First-principles data

[r²SCAN] 15R-carborundum, +2.25% shear strain between [11-20] and [1-100]: electron effective mass = 0.35 m_0; vs measured: unstrained SiC (15R, R3m): electron mass = 1 m_e